r²SCAN predicts that Li3N (P6/mmm) (+1% biaxial strain in the (0001) plane, other dimensions held) has a calculated direct band gap of 1.714 eV.
r²SCAN predicts that Ba$_{4}$PbTi$_{5}$O$_{15}$ (P4/mmm) (-0.5% [110] uniaxial strain) has a calculated direct band gap of 2.320 eV.